First-principles data

silicon carbide (SiC) in No. 216 (under a constant hydrostatic tension of 2 GPa, in tension along [100], other stresses relaxed, stress and strain counted from the hydrostatic state) was studied in r2SCAN, where its strain enthalpy (at 15% tensile strain) equals 262.5 meV/atom, its strain enthalpy (at 17.5% tensile strain) equals 355.7 meV/atom, its strain enthalpy (at 20% tensile strain) equals 461.2 meV/atom, its strain enthalpy (at 22.5% tensile strain) equals 578.0 meV/atom, its strain enthalpy (at 25% tensile strain) equals 704.9 meV/atom and its strain enthalpy (at 27.5% tensile strain) equals 840.5 meV/atom.
scandium trialuminide (Al3Sc) in No. 221 (L12 structure, under a constant hydrostatic pressure of 8 GPa, in tension along [111], other stresses relaxed, stress and strain counted from the hydrostatic state) was studied in r2SCAN, where its strain enthalpy (at 30% tensile strain) equals 543.9 meV/atom, its strain enthalpy (at 32.5% tensile strain) equals 601.7 meV/atom and its strain enthalpy (at 35% tensile strain) equals 658.8 meV/atom.